Computed values

Task: estimate the r²SCAN result for Ti on Hf's site in monoclinic HfO2 in P21/c (net spin 0 μB at charge 0 and 1 μB at charge -1) (remark: the host also self-traps holes; such barriers missed their lab check, and real ones can be far lower).
Answer: hole capture barrier E$_{b}$ (classical, CCD, initial charge state q = -1) 1.92 eV and activation barrier for capture of a hole at charge -1, Marcus model 1.61 eV